With r²SCAN, we obtain for ThSi (P6$_3$/mmc) (uniaxial [0001] strain of +3%) an electronic DOS in a window of about ±0.2 eV centered on the Fermi energy of 0.167 states/eV per atom, a Fermi-surface average of v$_F$ of 3.383 10⁵ m/s, a strain energy of 15.75 meV atom⁻¹ and a uniaxial stress (tension positive) of 4.771 GPa.
Calculations on CoAl (P2$_1$3) with PBE yield an electronic DOS in a window of about ±0.2 eV centered on the Fermi energy of 0.802 states/eV per atom.